1. hexagonal YHfPt4Ge2 (P-6m2): DFT (r2SCAN) electron-phonon resistivity at 300 K 15.4 uOhm cm
2. orthorhombic Ti3Ga (Cmcm), lattice parameters set to Ti3Si values: DFT (r2SCAN) electron-phonon resistivity at 300 K 52.7 uOhm cm
3. tetragonal Mg6AgSn (P4/mmm), lattice parameters set to Mg6InSn values: DFT (PBEsol) electron-phonon resistivity at 300 K 10.7 uOhm cm
4. cubic Ti6ZnSi (Pm-3): DFT (PBEsol) electron-phonon resistivity at 300 K 77.0 uOhm cm
5. orthorhombic W2NbCN2 (Imm2), lattice parameters set to Ta2NbCN2 values: DFT (PBEsol) electron-phonon resistivity at 300 K 31.0 uOhm cm
6. Zr6InZn (Pm-3): DFT (PBEsol) electron-phonon resistivity at 300 K 28.6 uOhm cm
7. orthorhombic RuNiCu2Al4 (Pmmm): DFT (r2SCAN) electron-phonon resistivity at 300 K 11.4 uOhm cm
8. WCuAl (Imma): DFT (PBEsol) electron-phonon resistivity at 300 K 28.7 uOhm cm
9. orthorhombic Ti3HfC3N (Amm2), lattice parameters set to Ti3NbC3N values: DFT (r2SCAN) electron-phonon resistivity at 300 K 13.5 uOhm cm
10. tetragonal HfNbSn (I4mm): DFT (r2SCAN) electron-phonon resistivity at 300 K 65.7 uOhm cm
11. Nb2CSb MAX phase (P63/mmc): DFT (r2SCAN) electron-phonon resistivity at 300 K 38.4 uOhm cm
12. hexagonal NiCuAl2 (P-6m2): DFT (PBEsol) electron-phonon resistivity at 300 K 8.2 uOhm cm
13. NbZrTi2N4 (Pmm2): DFT (PBEsol) electron-phonon resistivity at 300 K 24.5 uOhm cm
14. monoclinic ScHfTi2N4 (P2/m): DFT (r2SCAN) electron-phonon resistivity at 300 K 21.0 uOhm cm
15. W2CuNi (P4/mmm): DFT (PBEsol) electron-phonon resistivity at 300 K 19.9 uOhm cm
16. cubic MoNi2 (Fd-3m): DFT (PBEsol) electron-phonon resistivity at 300 K 47.8 uOhm cm
17. VMoN2 (Amm2): DFT (PBEsol) electron-phonon resistivity at 300 K 12.4 uOhm cm
18. orthorhombic TiSn2 (Fddd): DFT (PBEsol) electron-phonon resistivity at 300 K 17.5 uOhm cm
19. tetragonal NiAlCu2 (I-4m2): DFT (PBEsol) electron-phonon resistivity at 300 K 5.7 uOhm cm
20. trigonal LaInAlGe2 (P3m1), lattice parameters set to SrInAlGe2 values: DFT (r2SCAN) electron-phonon resistivity at 300 K 56.5 uOhm cm
21. orthorhombic TaMoGe2Si2 (Amm2): DFT (PBEsol) electron-phonon resistivity at 300 K 15.6 uOhm cm
22. trigonal Lu3As2S (P-3m1): DFT (PBEsol) electron-phonon resistivity at 300 K 18.6 uOhm cm
23. hexagonal NiMoP2 (P63/mmc): DFT (PBEsol) electron-phonon resistivity at 300 K 20.5 uOhm cm
24. Hf2Zr3Rh (R-3m): DFT (PBEsol) electron-phonon resistivity at 300 K 71.9 uOhm cm
25. tetragonal SrZn2 (I41/amd): DFT (PBEsol) electron-phonon resistivity at 300 K 28.8 uOhm cm
26. V2Mo3 (R-3m): DFT (PBEsol) electron-phonon resistivity at 300 K 6.5 uOhm cm
27. cubic Cu3Cd (Pm-3m): DFT (r2SCAN) electron-phonon resistivity at 300 K 3.7 uOhm cm
28. Hf2InS (R3m): DFT (PBEsol) electron-phonon resistivity at 300 K 38.9 uOhm cm
29. rhombohedral BaSrAuGa (R3m), lattice parameters set to BaSrIrGa values: DFT (r2SCAN) electron-phonon resistivity at 300 K 125.8 uOhm cm
30. orthorhombic AuPt (Pmmn): DFT (r2SCAN) electron-phonon resistivity at 300 K 11.0 uOhm cm; vs lab value: Au0.5Pt0.5 (alloy): resistivity 43.5 μΩ cm (quenched single-phase solid solution, approximate maximum near 50% Au)
31. trigonal molybdenum hemicarbide (P-31m): DFT (r2SCAN) electron-phonon resistivity at 300 K 48.8 uOhm cm; vs lab value: Mo2C (hexagonal, P63/mmc): resistivity 97.5 μΩ cm
32. tetragonal AgLaSn (I4/mmm): DFT (r2SCAN) electron-phonon resistivity at 300 K 154.2 uOhm cm